Simulation summary

We ran r²SCAN on the (100) facet of cubic manganese rhodium antimonide (MnRhSb) (space group F-43m, no. 216) (terminated by half a layer of Rh, with MnSb beneath) and found that its surface relaxation Δz of the outer Rh atoms (relative to the slab center, outward positive) is -0.20 Å.
When triclinic NaClO<sub>4</sub>·2H<sub>2</sub>O (space group P-1, no. 2) is calculated with r2SCAN+rVV10, the exfoliation energy (E<sub>exf</sub>) is 18.1 meV Å⁻², the exfoliation energy is 29 meV per atom, the exfoliation energy without layer relaxation is 24.2 meV Å⁻² and the monolayer IP is 8.16 eV.